Simulation summary

CmIr3P [I4mm] / r2SCAN meta-GGA / average Bader volume of Cm: 17.6 Å^3 / ⟨V_Bader⟩(Ir): 18.2 Å^3 / ⟨V_Bader⟩(P): 12.1 Å^3
scheelite LiYF4 / r2SCAN+SOC / valence-band spin splitting Δv: 0.00 meV / valence-band linear Rashba/Dresselhaus spin-splitting coefficient: 0.00 eV Å / magnitude of the conduction-band spin splitting: 0.00 meV / conduction-band spin-splitting coefficient α: 0.00 eV Å
Ba3NF3 [P21/m] / HSE06 hybrid DFT / calculated lowest direct bandgap: 2.63 eV / bandgap calculated with spin–orbit coupling (SOC): 2.27 eV
La2Ru3 intermetallic [Fdd2] / HSE06 hybrid DFT / calculated Eg: 0.0 eV
Cu3(TeO3)Cl3 [P-1] / r2SCAN+U / net spin moment: 0.0 μ_B/atom
zinc chromium oxide ZnCr2O7 [P21] / r2SCAN meta-GGA (remark: elastically unstable) / ρ: 2.87 g/cc
barium strontium silver germanide BaSrAgGe [F-43m] / r2SCAN meta-GGA / lightness (L*): 74 / CIELAB red-green coordinate a*: 0.00 / b* coordinate in CIELAB colour space: -14 / chroma C*: 14
C13H8I2O [Ccc2] / r2SCAN+rVV10 / number of electrons in occupied 5p states per I atom: 4.9 / I 5p-band center vs. VBM (occupied states): -1.37 eV
calcium bismuth phosphide Ca3BiP [Pnma] / r2SCAN+rVV10 / modulus of rigidity (G): 22.4 GPa / Young's modulus of elasticity: 56.9 GPa / transverse contraction ratio: 0.27 / ρ: 3.86 g/cc / bulk modulus of elasticity: 41.3 GPa / universal anisotropy index A^U: 0.19
V2CoPd [P4/mmm] / r2SCAN meta-GGA / Co quadrupolar coupling magnitude: 14.8 MHz / highest ν_NQR(Co): 2.83 MHz / Vzz(Pd): 3.94 ×10²¹ V/m² / η of the EFG at Pd: 0.13 / Pd quadrupolar coupling magnitude: 62.8 MHz / highest ν_NQR(Pd): 18.8 MHz
Sc3Ga3Al intermetallic [C2/m] / r2SCAN meta-GGA / ⟨V_Bader⟩(Sc): 12.7 Å^3 / ⟨V_Bader⟩(Ga): 27.3 Å^3 / ⟨V_Bader⟩(Al): 13.7 Å^3
BaNiF6 [R-3m] / r2SCAN+U / ⟨V_Bader⟩(Ba): 22.6 Å^3 / ⟨V_Bader⟩(Ni): 6.0 Å^3 / ⟨V_Bader⟩(F): 13.2 Å^3